First-principles data

Nb$_3$AlC$_2$N$_2$ (space group P3m1, No. 156), neutral N on the C site (N$_\text{C}$) (site 1 of 2), relative to the pure elements, supercell of 32 atoms / PET-OMAD-S (machine-learned potential) / formation energy: -2.0 eV
NbFe$_2$ (space group Fd$\bar{3}$m, No. 227), neutral Nb vacancy (V$_\text{Nb}$), supercell size: 24 atoms, chemical potential limit: Fe-rich / PET-OMat-S (machine-learned potential) / formation energy: 2.0 eV
Sr4RuGaO8 (space group Cmmm), neutral Sr interstitial, 28-atom cell, from the pure elements / SevenNet-0 (machine-learned potential) (remark: not the ground state) / formation energy: 0.7 eV
GaBPSb (space group P3m1), neutral Sb vacancy, 36-atom cell, from the pure elements / DFT-HSE06 (remark: doubtful: it includes the strain energy of another functional's geometry) / formation energy: 4.6 eV
Ba$_2$MgP$_2$ (space group Cmc2$_1$, No. 36), neutral P vacancy (V$_\text{P}$) (8-fold site), relative to the pure elements, supercell of 30 atoms / MACE-MPA-0+D3(BJ) (machine-learned potential) / formation energy: 2.9 eV
Fe$_2$AlSi (space group Pm$\bar{3}$m, No. 221), neutral Fe on the Al site (Fe$_\text{Al}$) (8-fold site), relative to the pure elements, supercell of 32 atoms / MACE-MPA-0 (machine-learned potential) / formation energy: 0.8 eV
LiMoOsAl (space group F$\bar{4}$3m, No. 216), neutral Mo on the Os site (Mo$_\text{Os}$), relative to the pure elements, supercell of 32 atoms / PET-OMat-S (machine-learned potential) / formation energy: 1.6 eV
Ba3Au2In7 (space group C2/m), neutral B interstitial, 36-atom cell, from the pure elements / DFT-r2SCAN (remark: doubtful: it includes the strain energy of another functional's geometry) / formation energy: 2.5 eV
ZrIn$_2$Al (space group I4/mmm, No. 139), neutral Al self-interstitial (Al$_\text{i}$), relative to the pure elements, supercell of 36 atoms / DFT-r2SCAN (remark: doubtful) / formation energy: 1.8 eV
PdSnS4 (space group C2/m), neutral Sn-on-Pd antisite, 36-atom cell, from the pure elements / HSE06+D3(BJ) (remark: doubtful: it includes the strain energy of another functional's geometry) / formation energy: -1.1 eV
Nb$_6$Mo$_5$Pt (space group C2/m, No. 12), neutral Mo on the Nb site (Mo$_\text{Nb}$) (next to 7 Mo, 6 Nb and 1 Pt), relative to the pure elements, supercell of 24 atoms / PET-OMAD-S (machine-learned potential) / formation energy: 0.3 eV
Mg$_2$Zn$_4$S$_5$Se (space group Cm, No. 8), neutral interstitial Cu atom (Cu$_\text{i}$), relative to the pure elements, supercell of 36 atoms / DFT-HSE06 (remark: doubtful: it includes the strain energy of another functional's geometry) / formation energy: 3.1 eV
Zr$_4$N$_3$ (space group R3m, No. 160), neutral N vacancy (V$_\text{N}$) (site 3 of 3), supercell size: 28 atoms, chemical potential limit: Zr-rich / DFT-r2SCAN / formation energy: -0.3 eV
Ba$_3$CaTe$_4$ (space group P2/c, No. 13), neutral Ba vacancy (V$_\text{Ba}$) (site 2 of 3), relative to the pure elements, supercell of 32 atoms / SevenNet-l3i5 (machine-learned potential) / formation energy: 4.2 eV
Fe$_4$PdNi$_7$ (space group P$\bar{1}$, No. 2), neutral Fe vacancy (V$_\text{Fe}$) (next to 3 Fe and 9 Ni), relative to the pure elements, supercell of 24 atoms / DFT-r2SCAN / formation energy: 1.7 eV
Hg$_2$Zn$_3$S$_4$Se (space group I$\bar{4}$m2, No. 119), neutral Se on the Hg site (Se$_\text{Hg}$), relative to the pure elements, supercell of 30 atoms / DFT-r2SCAN / formation energy: 2.1 eV